DFT results

[r2SCAN] Sc2YAl2N5 (R3m): calculated density = 4.671 g/cc, mean nearest-neighbour distance = 2.186 angstrom, lattice parameter a = 3.124 angstrom, cell length c = 38.22 angstrom, average nearest-neighbor distance at the 6-coordinate Y site = 2.336 angstrom
[r2SCAN] Ag3BiSe4 (P-43m): calculated density = 6.233 g/cc, mean nearest-neighbour distance = 2.625 angstrom, lattice parameter a = 6.092 angstrom, average nearest-neighbor distance at the 4-coordinate Bi site = 2.724 angstrom